We ran ωB97M-V/C-PCM//B3LYP-D4 on the aqueous cleavage of the Nb-O bond of NbO(OH)2-ONbO(OH)2 (a cluster model of Nb2O5) by HF (3 further explicit waters, etchant at 1 mol/L, a path on which the metal first binds the new group) (remark: this method missed its lab check; includes the metal's uptake of water; the metal may hold too few waters; forms with a further bridge, which can be much lower, were left out) and found that its Gibbs energy of the reactant complex relative to the separated reactants (25 °C) is 22.7 kJ/mol, its Gibbs energy of the first transition state relative to the separated reactants (Nb-F forms and 2 H transfers, 25 °C) is 26.5 kJ/mol, its Gibbs energy of the intermediate relative to the separated reactants (with the bond whole and a new group other than water on the metal, 25 °C) is -68.2 kJ/mol and its Gibbs energy of the product complex relative to the separated reactants (25 °C) is -22.0 kJ/mol.